Computed values

When VNb8 (No. 139) is calculated with DFT (LDA), the electronic density of states near the Fermi level (within about 0.2 eV) is 1.478 states/eV per atom.

We ran DFT-HSE06 on Pb6SSe4Te (No. 156) (-2.4% (0001) biaxial strain) and found that its calculated minimum vertical band gap is 0.755 eV, its elastic strain energy is 7.960 meV per atom and its mean in-plane stress (negative in compression) is -1.924 GPa.

When C3H12AlN (No. 160) (under 1 GPa) is calculated with HSE06+D3, the a-axis length is 8.930 angstrom, the c-axis lattice parameter is 6.361 angstrom, the ρ_calc is 1.010 g/cm3, the ⟨dNN⟩ is 1.231 angstrom, the distance from nitrogen to the closest atom in its first coordination shell is 1.470 angstrom and the maximum first-shell bond length around nitrogen is 1.470 angstrom.

We ran DFT-PBEsol on Ti5Ga2 (C2/m) and found that its electronic density of states near the Fermi level (within about 0.2 eV) is 0.989 states/eV per atom.

We ran r²SCAN+D3(BJ) on SnZrS2Se2 (No. 156) (-2.4% (0001) biaxial strain) and found that its a-axis length is 3.645 angstrom, its c-axis lattice parameter is 12.24 angstrom, its ρ_calc is 5.092 g/cm3, its ⟨dNN⟩ is 2.594 angstrom, its distance from sulfur to the closest atom in its first coordination shell is 2.545 angstrom and its maximum first-shell bond length around sulfur is 2.570 angstrom.

When ZnCoSe2 (P-4m2) is calculated with rVV10 (remark: not the ground state), the elastic stiffness constant C12 is 8.24 GPa, the elastic stiffness constant C13 is 15.89 GPa, the elastic stiffness constant C33 is 31.02 GPa, the elastic stiffness constant C44 is 11.68 GPa, the maximum site-projected spin moment is 2.030 μB and the Poisson's ratio (Hill) is 0.278.

We ran DFT-r2SCAN on ZnCuAgY3Mg3 (No. 174) and found that its electronic density of states near the Fermi level (within about 0.2 eV) is 0.789 states/eV per atom.

When CoPt2PdGe2 (No. 187) is calculated with DFT-HSE06, the electronic density of states near the Fermi level (within about 0.2 eV) is 0.386 states/eV per atom.

We ran DFT-HSE06 on AlGaInSb3 (No. 107) and found that its calculated band gap Eg is 0.00 eV.

We ran DFT-PBEsol on Ni2CoPtSi8 (No. 166) (under 6 GPa) and found that its volume per atom is 13.1 Å³ per atom.

When AlBiBaS4 (No. 12) is calculated with PET-OMAD-S (machine-learned potential), the min. optical phonon freq. at Γ (imag. as negative) is -81.52 cm-1.

When Ti2BN (No. 63) (uniaxial [010] strain of -1.5%) is calculated with DFT-r2SCAN, the maximum first-shell bond length around titanium is 2.185 angstrom and the strain averaged over the two transverse directions is 0.368 %.